Q: What does PBEsol give for hexagonal intermetallic BaSrAu4 [P6/mmm]?
A: The average volume per atom is 25.7 A^3/atom.

Q: What does r2SCAN give for the point defect Ga_In (7-fold site) in rhombohedral intermetallic Pt3In4 [R-3m] (1 in 16)?
A: The substitutional energy is -0.13 eV.

Task: estimate the PET-MAD-S 1.6 (machine-learned potential) result for monoclinic barium molybdenum oxide (BaMoO4) [P21/m].
Answer: lowest zone-centre optic mode frequency (negative when imaginary) 49.03 cm-1

Q: What does HSE06 give for the tetragonal intermetallic Mg2Pd(101) surface [I4/mcm] (4.2 Å film)?
A: The calculated E_gap is 0.00 eV.

Task: estimate the vdW-DF3-opt2 result for the (100) surface of tetragonal rubidium calcium antimonide (RbCaSb) [P4/nmm] (16.0 Å film) (remark: doubtful: it includes the strain energy of another functional's geometry).
Answer: surface energy 0.50 J/m2

Task: estimate the r2SCAN result for the (101) surface of tetragonal magnesium zirconium nitride (MgZrN2) [I41/amd] (12.0 Å film).
Answer: electron affinity 2.77 eV

Task: estimate the HSE06+D3 result for a sheet of Sb2SSeTe [Cm] (1 layer).
Answer: calculated E_gap 0.96 eV

Task: estimate the r2SCAN result for a slab cut parallel to the (001) plane of intermetallic RhPt2 (about 12 Å thick).
Answer: density of electronic states g(E) within roughly 0.2 eV on either side of the Fermi level 1.861 states/eV per atom

Q: What does LDA give for monoclinic Cd2Ge2PAs3 [C2]?
A: The formation energy per atom is -0.05 eV/atom.

Q: What does PBEsol give for the orthorhombic Cu2SiTe3(010) surface [Fdd2] (6.2 Å film)?
A: The vacuum work function is 4.96 eV.

Q: What does HSE06 give for the (001) surface of cubic manganese titanium fluoride (MnTiF6) [Fm-3m] (11.9 Å film)?
A: The average nearest-neighbor distance ⟨dNN⟩ is 1.886 angstrom, the geometric slab thickness excluding atomic radii is 11.66 angstrom and the closest atom–atom distance is 1.758 angstrom.

Q: What does PBEsol give for the point defect Co_Ta in orthorhombic tantalum telluride (TaTe4) [Cccm] (1 in 8)?
A: The calculated E_LUMO − E_HOMO is 0.000 eV.

Q: What does r2SCAN give for the double perovskite In2MnNiO6(010) surface (8.0 Å film)?
A: The highest spin moment of any atom is 2.748 μB.

Q: What does HSE06 give for the point defect Hf_Ti (next to 4 Co, 6 Ti and 4 W) in tetragonal intermetallic Ti4WCo3 [P4/mmm] (1 in 16)?
A: The substitutional energy is 0.52 eV.

Q: What does PBEsol give for orthorhombic Pb2SSe [Pmn21]?
A: The average volume per atom is 27.0 A^3/atom.

Task: estimate the r²SCAN+SOC result for the neutral point defect Pd_Pt in orthorhombic intermetallic TaRuPtPd [Pmmm] (32-atom cell).
Answer: density of electronic states g(E) within roughly 0.4 eV on either side of the Fermi level 0.564 states/eV per atom

Task: estimate the PBEsol result for the (100) surface of tetragonal strontium silver germanide (SrAgGe3) [I4mm] (4.5 Å film) (remark: doubtful).
Answer: density of electronic states g(E) within roughly 0.2 eV on either side of the Fermi level 0.594 states/eV per atom

Q: What does HSE06 give for cubic intermetallic ScWCr4 [F-43m]?
A: The formation energy per atom is 0.80 eV/atom.

Q: What does r²SCAN+rVV10 give for a 2D sheet of trigonal manganese gallium selenide (Mn2Ga2Se5) [P-3m1] (2 layers) (remark: not the ground state; doubtful)?
A: The electron spin polarization in an energy window around EF is 68.16 %.

Q: What does PBEsol give for the point defect Lu_Y (11-fold site) in trigonal intermetallic Y6GaBi2 [P31m] (1 in 18)?
A: The density of electronic states g(E) within roughly 0.4 eV on either side of the Fermi level is 1.371 states/eV per atom.

Q: What does r2SCAN give for the point defect I_Cl in hexagonal potassium gold chloride (KAuCl2) [P63/mmc] (1 in 16)?
A: The lattice constant a is 4.903 angstrom, the c-axis lattice parameter is 14.75 angstrom, the average distance from the dopant atom to the nearest neighboring atom is 2.513 angstrom and the lattice volume change on a per-atom basis is 2.341 %.

Q: What does PET-OMat-S (machine-learned potential) give for the point defect Pt_Ti in B11 TiAu [P4/nmm] (1 in 16)?
A: The substitutional energy is 0.33 eV.

Q: What does PBEsol give for orthorhombic Ag3SeF2 [Immm]?
A: The lattice constant a is 3.368 angstrom, the b is 5.154 angstrom and the c-axis lattice parameter is 11.29 angstrom.

Task: estimate the PBEsol result for the neutral point defect Vac_Te in a sheet of SiBiTe3 (30-atom cell) (remark: doubtful).
Answer: VBM depth below vacuum 5.18 eV

Task: estimate the r2SCAN result for orthorhombic cesium palladium telluride (Cs2PdTe2) [Pbam].
Answer: B0 22 GPa

Task: estimate the HSE06 result for the neutral point defect Vac_Hf (site 1 of 2) in trigonal hafnium zirconium titanium nitride (Hf4ZrTiN6) [P3] (36-atom cell).
Answer: density of electronic states g(E) within roughly 0.4 eV on either side of the Fermi level 0.206 states/eV per atom

Q: What does LDA give for a 2D sheet of rhombohedral RhSb3S8 [R-3m] (1 layer)?
A: The vacuum work function is 5.35 eV.

Task: estimate the LDA result for the (110) surface of Ag7Cu3 [P4mm] (4.0 Å film).
Answer: vacuum work function 4.82 eV

Q: What does vdW-DF3-opt2 give for Ge substituting for Ga (site 3 of 3) in Ga3Al3P4As2 [Cm] (1 in 9) (remark: doubtful: it includes the strain energy of another functional's geometry)?
A: The substitutional energy is 1.40 eV.

Task: estimate the HISS result for Sc2NbSi2 [P4/mbm].
Answer: density of electronic states g(E) within roughly 0.4 eV on either side of the Fermi level 0.490 states/eV per atom

Q: What does r2SCAN give for the orthorhombic intermetallic Ti6MoCo5(010) surface [Cmmm] (6.3 Å film)?
A: The average nearest-neighbor distance ⟨dNN⟩ is 2.506 angstrom, the geometric slab thickness excluding atomic radii is 4.300 angstrom and the closest atom–atom distance is 2.397 angstrom.

Task: estimate the r2SCAN result for the (100) surface of LiO3 [Imm2] (5.4 Å film).
Answer: average nearest-neighbor distance ⟨dNN⟩ 1.500 angstrom, geometric slab thickness excluding atomic radii 3.924 angstrom and closest atom–atom distance 1.332 angstrom